First-principles data

Crystal; Symmetry; Case; Method; Remark; Result
cubic Y2O3; Ia-3; In_Y defect, 8a site, CN = 6 (O), d_avg = 2.28 Å; DD-RSH-CAM; the host's gap may be too wide; "(0/2-) charge transition level above the VBM 5.90 eV; (0/2-) charge transition level below the CBM 1.18 eV"
S substituting for W at the coincidence interface of tetragonal WSi2(110) with Ta-terminated WC-type TaN(0001); -; 0.71 nm² of interface per solute atom, surface cell ratio 4:9, relative rotation 0.2°, residual TaN strain 3.1% / 2.3%; PBEsol; "not checked against measurements; an idealized interface, with no sites tried inside the TaN; the solute relaxes over 1 Å off that site"; E_seg at the most stable segregation site, relative to a substitutional site in bulk WSi2 (negative if bound) -3.11 eV